DFT results

r2SCAN gives Sn13Au6Co8Zr13 (space group R3, rhombohedral) a net magnetization of 0.00 μ_B/atom.
r2SCAN predicts that RhZn2 (space group Fddd) has a net magnetization of 0.00 μ_B/atom.
r2SCAN gives NiAs-type magnesium polonide a net magnetization of 0.00 μ_B/atom.
r2SCAN gives LuCsF4 (space group Fmmm, orthorhombic) a net magnetization of 0.00 μ_B/atom.
r2SCAN predicts that In2IrEuLi2 (space group Cmcm, orthorhombic) has a net magnetization of 0.00 μ_B/atom.
r2SCAN+rVV10 gives KGe3AsS5 (space group P1, triclinic) a net magnetization of 0.00 μ_B/atom.
PBE predicts that Pu2Ca3As3 (space group P6_3/mcm, hexagonal) has a net magnetization of 1.61 μ_B/atom.
r2SCAN+U gives Ni2Li3O2F3 (space group I4/mmm, tetragonal) a net magnetization of 0.00 μ_B/atom.